DFT results

short-circuited Mo(110)/Hf₀.₅Zr₀.₅O₂(001)/Mo(110) capacitor with a polar Pca2_1 film, 8 cation planes thick, ordered alloy, bcc Mo strained to fit the film, abrupt single-domain model, polarization counted from cubic fluorite, with Pt in place of the metal of the electrode's first plane at its top interface
functional: r²SCAN+rVV10
remark: not checked against measurements; an electrode reconstructed
polarisation-induced change in mean electron barrier Δφ_n (both interfaces, up state minus down state): 0.68 eV
energy per unit area for upward polarization relative to downward: -1.31 J/m²
top-electrode voltage at which both polarization states are equally stable (to first order): 1.13 V

tetragonal P4mm PbZr₀.₅Ti₀.₅O₃(001) ferroelectric capacitor with Ag(001) electrodes under short-circuit boundary conditions, 16 cation planes thick, ending in (Zr,Ti)O2 below and PbO above, ordered alloy, fcc Ag strained to fit the film, single domain
functional: TASK on r²SCAN+rVV10 geometries
remark: not checked against measurements; sensitive to the k-mesh; an interface reacted
polarisation-induced change in mean electron barrier Δφ_n (both interfaces, up state minus down state): 0.76 eV

ferroelectric o-phase (Pca21) Hf₀.₅Zr₀.₅O₂ (001) layer between two grounded N-terminated TiN (111) contacts, 8 cation planes thick, ordered alloy, rock-salt TiN strained to fit the film, abrupt single-domain model, polarization counted from cubic fluorite, with 1/2 O removed for each outermost cation at its top interface
functional: LDA on r²SCAN+rVV10 geometries
remark: not checked against measurements; an electrode reconstructed
polarisation-induced change in mean electron barrier Δφ_n (both interfaces, up state minus down state): -0.72 eV
energy per unit area for upward polarization relative to downward: 0.49 J/m²